Within r2SCAN+rVV10, CH3CsN2O (space group P212121) is found to have a conduction-band effective mass of 0.81 m_0.
Hf2SbTe2 (space group R-3m) was studied in r2SCAN+rVV10, where its CIELAB lightness equals 66, its a* value equals -3, its color parameter b* equals -5 and its C* (CIELAB color) equals 6.
Within r2SCAN, Sr(AsF6)F (space group P-1) is found to have a K/G of 2.61, a longitudinal sound velocity v_L of 3.60 km s⁻¹, a transverse sound velocity of 1.81 km s⁻¹, a mean sound velocity v_m of 2.03 km s⁻¹, a Θ_D of 252 K and a minimum lattice thermal conductivity κ_min of 0.70 W/(m K).
Within r2SCAN, YPd3Ga4 (space group P4/mmm) is found to have a C_abs/V of a small sphere in water (400–700 nm) of 25 μm²/μm³ and a C_abs/V of a small sphere in water (700–1350 nm) of 2.9 μm²/μm³.